DFT results

| Crystal | Symmetry | Case | Functional | Lattice volume expansion due to a single lithium interstitial [Å^3] | Change in total magnetization of the cell upon insertion of one Li atom [μ_B] |
|---|---|---|---|---|---|
| monoclinic SrBiO3 | P2_1/c, monoclinic | lithium interstitial (Li_i) | r2SCAN | 11.4 | 0.00 |